First-principles data

Calculations on TiVRh (space group P2/c) with DFT-PBEsol yield a cell volume per atom of 14.0 Å^3/atom.